ZrS2, two-dimensional crystal, at the lattice parameters of SnS2
functional: r²SCAN
remark: without LO-TO splitting
top optical phonon: 355 cm-1